Calculated properties

Compound, Space group, Method, Remark, Fermi velocity averaged over the Fermi surface [10⁵ m/s]
cubic SnSe, Pm-3m, MS2, doubtful, 7.678